Simulation summary

Within r2SCAN+rVV10, corrected for spin-orbit coupling, Th2S3 (space group Pnma) is found to have a formation enthalpy of -2.25 eV atom⁻¹. In the lab, it shows a formation enthalpy of -262 kcal/mol (298 K).